We ran r2SCAN+rVV10, against HSE06's band edges on a Zn_In center in CsInTe2 [#15] and found that its defect's acceptor level, above the valence-band top is 0.83 eV and its defect's deepest level, from the nearer band edge is 0.83 eV.